Computed values

Task: estimate the r2SCAN+rVV10 result for BaAu₂Bi₄ in P4₂/mnm, No. 136.
Answer: Au NQCC (absolute value) 18.5 MHz and highest-frequency Au NQR line 10.4 MHz

Task: estimate the r2SCAN+rVV10 result for Tl₂SrHgBr₆ in R3, No. 146.
Answer: Hg NQCC (absolute value) 32.8 MHz and highest-frequency Hg NQR line 16.4 MHz

Q: What does DFT (r2SCAN) give for Hf5ZnIn3 in P63/mcm?
A: The In NQCC (absolute value) is 134 MHz and the highest-frequency In NQR line is 20.9 MHz.

Task: estimate the r2SCAN+rVV10 result for Cs₂OsBrCl₅ in I4mm, No. 107.
Answer: Os NQCC (absolute value) 780 MHz, highest-frequency Os NQR line 390 MHz and quadrupole asymmetry parameter for bromine 0.27

Task: estimate the DFT (r2SCAN) result for La2Au6In in P-3m1.
Answer: Au NQCC (absolute value) 104 MHz and highest-frequency Au NQR line 52.2 MHz

Task: estimate the DFT (r2SCAN) result for MnCoRh₄Ga₂ in P4/mmm, No. 123.
Answer: Co NQCC (absolute value) 155 MHz, highest-frequency Co NQR line 33.2 MHz, principal EFG component Vzz at the Rh site -0.48 ×10²¹ V/m² and quadrupole asymmetry parameter for rhodium 0.23

Task: estimate the DFT (r2SCAN) result for Sr₂AuSn in P4/mmm, No. 123.
Answer: Au NQCC (absolute value) 35.5 MHz and highest-frequency Au NQR line 17.7 MHz

Task: estimate the DFT (r2SCAN) result for LaAuAl in Pnma, No. 62.
Answer: Au NQCC (absolute value) 115 MHz and highest-frequency Au NQR line 62.2 MHz

Q: What does r2SCAN+rVV10 give for KAuCl₂ in R3̄m, No. 166?
A: The Au NQCC (absolute value) is 501 MHz and the highest-frequency Au NQR line is 251 MHz.

Q: What does r2SCAN+rVV10 give for C₆H₄BrHgNO₂ in C2/c, No. 15?
A: The Hg NQCC (absolute value) is 191 MHz and the highest-frequency Hg NQR line is 99.8 MHz.

Task: estimate the r2SCAN+rVV10 result for Y₂AgAuSe₄ in P6̄m2, No. 187.
Answer: Au NQCC (absolute value) 544 MHz and highest-frequency Au NQR line 272 MHz

Task: estimate the r2SCAN+rVV10 result for BaHgUBr₆ in P3̄1c, No. 163.
Answer: Hg NQCC (absolute value) 12.8 MHz and highest-frequency Hg NQR line 6.42 MHz